Calculated properties

We ran optB88-vdW on Fe replacing Co in ScCoSn4 in No. 69 (1 out of 4) and found that its density of states within about 0.4 eV of the Fermi energy is 0.596 states/eV per atom, its spin polarisation near the Fermi level is -4.00 %, its M_tot per cell is 0.636 μ_B and its highest spin magnetic moment among all atomic sites is 1.091 μ_B. We ran DFT (r2SCAN) on W replacing Ta (site 1 of 3) in Ta5Al3 in No. 65 (1 out of 20) and found that its density of states within about 0.4 eV of the Fermi energy is 0.527 states/eV per atom. When Ba substituting for La (site 1 of 2) in LaZnSn in P63/mmc (1 in 12) is calculated with DFT (r2SCAN), the density of states within about 0.4 eV of the Fermi energy is 0.188 states/eV per atom. We ran HSEsol on Ir substituting for Co in Ta2Co in I4/mcm (1 in 8) and found that its density of states within about 0.4 eV of the Fermi energy is 0.632 states/eV per atom. When Be substituting for Cu in Pt2CuAl in P4/mmm (1 in 8) is calculated with r2SCAN+D3(BJ)+SOC, the density of states within about 0.4 eV of the Fermi energy is 0.209 states/eV per atom. We ran DFT (PBEsol) on a neutral vacancy on the Ti sublattice in Ti2TaNbC4 in No. 139 (32 atoms per supercell) and found that its density of states within about 0.4 eV of the Fermi energy is 0.291 states/eV per atom. We ran r2SCAN+rVV10 on neutral antisite Y on the Co sublattice (next to 1 Co) in Y3Co3In in No. 63 (42 atoms per supercell) and found that its density of states within about 0.4 eV of the Fermi energy is 0.787 states/eV per atom, its spin polarisation near the Fermi level is -24.14 %, its M_tot per cell is 13.61 μ_B and its highest spin magnetic moment among all atomic sites is 1.650 μ_B. We ran hybrid DFT (HSE06) on a neutral vacancy on the Zr sublattice (6-fold site) in Zr5TaGe4 in No. 83 (30 atoms per supercell) and found that its density of states within about 0.4 eV of the Fermi energy is 0.494 states/eV per atom. We ran DFT (r2SCAN) on Y3Zn11 in No. 12 and found that its density of states within about 0.4 eV of the Fermi energy is 0.433 states/eV per atom. When Ti substituting for Zr (site 1 of 2) in Zr2InAl in I-4m2 (1 in 18) is calculated with r2SCAN+D3(BJ), the density of states within about 0.4 eV of the Fermi energy is 0.573 states/eV per atom. We ran DFT (PBEsol) on Mo replacing Zr in rock salt zirconium(IV) carbide (1 out of 16) and found that its density of states within about 0.4 eV of the Fermi energy is 0.235 states/eV per atom. When Sb substituting for Se in Bi3SeS3 in P21/m (1 in 4) is calculated with DFT (PBEsol), the density of states within about 0.4 eV of the Fermi energy is 0.298 states/eV per atom. We ran r2SCAN+SOC on a neutral Sb vacancy in Hf2Zr3Sb3 in P63/mcm (32-atom cell) and found that its density of states within about 0.4 eV of the Fermi energy is 0.704 states/eV per atom. When Cd replacing Cu in La4CuZn in No. 123 (1 out of 4) is calculated with DFT (r2SCAN), the density of states within about 0.4 eV of the Fermi energy is 1.206 states/eV per atom. When Cr replacing Mn in TaMn4Rh in No. 216 (1 out of 16) is calculated with hybrid DFT (HSE06) (remark: doubtful: the average over energy may be far from the value at the Fermi level itself, and can even change the other way), the density of states within about 0.4 eV of the Fermi energy is 0.602 states/eV per atom. When neutral antisite Ti on the Ta sublattice in Ti2TaFe in No. 123 (32 atoms per supercell) is calculated with DFT (r2SCAN), the density of states within about 0.4 eV of the Fermi energy is 0.801 states/eV per atom.